{"compound": "Si: silicon with 1 C and 2 In added, and 2 Si removed, structure 07985b", "method": "PBEsol", "energy relative to the initial configuration [eV]": -0.24}